First-principles data

[r2SCAN] BeCd3S2Se2 in R3m, (10-10) biaxial strain, ε = +0.5%: lowest Γ-point phonon frequency excluding acoustic modes (imaginary reported as negative) = 29.00 1/cm